DFT results

Formula; Symmetry; System; Functional; Work of adhesion to Zn(0001) from a machine-learning potential (structure relaxed with the potential, not with DFT) [J m-2]
tetragonal Fe2B; I4/mcm; partner: Zn(0001); a learned potential, on a structure that it relaxed and DFT didn't; 2.66